PBE+D3(BJ) gives InGaSe2 in R3m (+2% biaxial strain in the (0001) plane) (remark: without LO-TO splitting) a top zone-centre optical mode of 254 cm-1.

MACE-MPA-0 (machine-learned potential) predicts that Pb2ZrTiO6 in P4mm (-1% uniaxial strain along [100]) has a cell volume per atom of 14.8 Å³/atom.